{"compound": "one Ir atom adsorbed on the Rh(111) slab with an applied equibiaxial tensile strain of 3%", "method": "GGA-PBEsol", "remark": "functionals disagree on its spin", "adatom–Rh bond length (shortest) at the most stable site [Å]": 2.36, "height above the topmost atom of the clean surface at the most stable adsorption site [Å]": 1.47, "QTAIM (Bader) charge at the minimum-energy site [e]": -0.11, "magnitude of the adatom's Hirshfeld magnetic moment (spin only) at the lowest-energy site [μB]": 0.00, "energy in the hcp hollow less that in the fcc hollow [eV]": -0.208}